Computed values

When CaCu2Sn2 (C2/m) is calculated with MGGAC, the electronic density of states near the Fermi level (within about 0.2 eV) is 0.337 states/eV per atom. We ran PBEsol on ZrHfC (P3m1, No. 156) and found that its electronic density of states near the Fermi level (within about 0.2 eV) is 0.652 states/eV per atom, its mean carrier speed at the Fermi energy is 3.071 10⁵ m/s, its Hill-averaged shear modulus GH is 61.38 GPa, its VRH Young's modulus is 159.4 GPa, its elastic constant C11 is 307.6 GPa and its elastic constant C12 is 52.98 GPa. We ran r2SCAN on MoP2 (C2/m, No. 12) (at 9 GPa) and found that its electronic density of states near the Fermi level (within about 0.2 eV) is 0.190 states/eV per atom. We ran HSE06 on CdZn2WAs4 (I-42m) and found that its electronic density of states near the Fermi level (within about 0.2 eV) is 0.066 states/eV per atom. When NbCo2Si2 (I4/mmm, No. 139) (+2.4% biaxial strain in the (100) plane) is calculated with HSE06, the electronic density of states near the Fermi level (within about 0.2 eV) is 0.347 states/eV per atom, the strain energy Es is 18.15 meV atom⁻¹ and the average of the two in-plane principal stresses (tension taken as positive) is 9.255 GPa. When Al4NiPtRh2 (R-3m, No. 166) is calculated with HISS, the electronic density of states near the Fermi level (within about 0.2 eV) is 0.420 states/eV per atom. When NbLaGe (P4/nmm, No. 129) is calculated with PBEsol, the electronic density of states near the Fermi level (within about 0.2 eV) is 0.779 states/eV per atom, the Hill-averaged shear modulus GH is 17.32 GPa, the VRH Young's modulus is 48.36 GPa, the elastic constant C11 is 109.8 GPa, the elastic constant C12 is 101.3 GPa and the elastic constant C13 is 44.09 GPa. We ran r2SCAN+SOC on CuPdV3 (I4mm, No. 107) and found that its electronic density of states near the Fermi level (within about 0.2 eV) is 0.830 states/eV per atom. When Mo3NbTa2 (R-3m, No. 166) (on the lattice of Hf2NbMo3) is calculated with HSE06, the electronic density of states near the Fermi level (within about 0.2 eV) is 0.480 states/eV per atom. We ran LDA (VWN) on Ag2Ni3Co (P2/m, No. 10) and found that its electronic density of states near the Fermi level (within about 0.2 eV) is 1.278 states/eV per atom, its spin polarization near the Fermi level is -71.38 % and its maximum site-projected spin moment is 1.782 μB. When Ti4GeC2S (P-6m2) is calculated with HSE06, the electronic density of states near the Fermi level (within about 0.2 eV) is 0.307 states/eV per atom. When VZrHfN3 (P3m1, No. 156) (on the lattice of HfZrTiN3) is calculated with mBEEF, the electronic density of states near the Fermi level (within about 0.2 eV) is 0.501 states/eV per atom. We ran HISS on In4NAs3 (P3m1) (at 4.5 GPa) and found that its electronic density of states near the Fermi level (within about 0.2 eV) is 0.030 states/eV per atom. When LaZn2S3 (P-3m1, No. 164) is calculated with PBEsol, the electronic density of states near the Fermi level (within about 0.2 eV) is 0.317 states/eV per atom, the Hill-averaged shear modulus GH is 34.39 GPa, the VRH Young's modulus is 90.60 GPa, the elastic constant C11 is 116.7 GPa, the elastic constant C12 is 58.63 GPa and the elastic constant C13 is 60.51 GPa. When AlCuNi2 (I4/mmm, No. 139) is calculated with PBEsol, the electronic density of states near the Fermi level (within about 0.2 eV) is 0.326 states/eV per atom, the mean carrier speed at the Fermi energy is 6.727 10⁵ m/s, the Hill-averaged shear modulus GH is 80.24 GPa, the VRH Young's modulus is 210.7 GPa, the elastic constant C11 is 275.4 GPa and the elastic constant C12 is 119.5 GPa. When Ge5Si2C (P3m1, No. 156) (-0.75% uniaxial strain along [11-20]) is calculated with SCAN, the electronic density of states near the Fermi level (within about 0.2 eV) is 0.065 states/eV per atom.